Crystal  Symmetry  System  Theory  Remark  Result
RhI3 (rhodium triiodide)  C2/m  -  r²SCAN+rVV10  -  net magnetization 0.00 μ_B/atom
Sr2Cu2CoO2S2  I4/mmm  -  r²SCAN+rVV10  -  calculated bandgap 1.36 eV
RhAl2  Fd-3m  -  r²SCAN  -  shear modulus 67 GPa; Young's modulus 173 GPa
Nb3Cr3N  Fd-3m  (311) surface  r²SCAN+rVV10  -  specific surface energy 3.10 J m-2
Y5Sb3  P6_3/mcm  -  GGA-PBEsol  -  compression modulus 73 GPa
SbO(PO4)  C2/c  (11-2) slab  HSE06, as a correction to r²SCAN+rVV10  -  HSE06 ionisation potential (IP) 9.23 eV; depth of the HSE06 conduction band minimum below the vacuum level 4.33 eV
SmInS3  Pmc21  (010) surface  r²SCAN  4f levels left out  ionization potential 6.73 eV
Mn3SnN antiperovskite (110) surface  -  -  r²SCAN  -  workfunction 3.79 eV